First-principles data

crystal; symmetry; system; theory; remark; D_calc [g/cc]; mean NN distance [angstrom]; distance from sulfur to the closest atom in its first coordination shell [angstrom]; longest S bond length in the first coordination shell [angstrom]; out-of-plane strain ε_⊥ for the (001) orientation [%]; expt.
spinel FeCr2S4; Fd-3m; -0.5% biaxial strain in the (001) plane; GGA-PBE; not the ground state; 3.857; 2.335; 2.305; 2.416; 0.461; unstrained FeCr2S4 (daubréelite, Fd-3m): density = 3.842 g/cm³ (calculated from X-ray cell)